initially adsorbate-free p(2×2) asymmetric-dimer Si(100) slab with F added at an areal density of 13.5 nm⁻², one impact of a neutral 35 eV Ar atom, incident along the surface normal, aim point 0.1 Å from the topmost Si, trajectory 1.30 Å from one F (0.8 Å above the top) and 1.50 Å from another F (0.6 Å above the top), T = 0 K | RPBE on r²SCAN geometries (remark: not checked against measurements; one trajectory, not a mean) | lasting energy change (of the relaxed slab and whatever left it, at rest, over the untouched slab and the free projectile) 2.43 eV